DFT results

With HSE06 ΔSCF, we obtain for an Al atom (bonded to 4 O at 1.73 to 1.82 Å; 3.0 Å from the defect's centre; 5.4 Å into the amorphous Al2O3 from the interface) at In on Al's site (charge 0; 5.1 Å into the amorphous Al2O3 from the interface) in a stack of a-Al2O3-coated a-InGaZnO4 (remark: atoms' shifts narrowly missed their lab check; one small model of the interface; the frozen core made Al's shifts 12% off in test molecules) a core-level Al 2p binding-energy shift (relative to the mean line inside the amorphous Al2O3 without the defect) of 0.00 eV. With LAK on r2SCAN geometries, we obtain for an O atom (bonded to 3 In and 1 Zn; 2.83 Å from the defect) at an O vacancy (charge +2; the missing O was bonded to 2 In and 2 Zn; nearest metals Zn at 2.3 Å, In at 2.3 Å, In at 2.3 Å, Zn at 2.8 Å and Zn at 3.2 Å) in amorphous In-Ga-Zn-O (In:Ga:Zn = 1:1:2) (remark: such values missed their lab check; a learned potential made the glass) a quadrupole coupling C_Q of ¹⁷O of 1.87 MHz.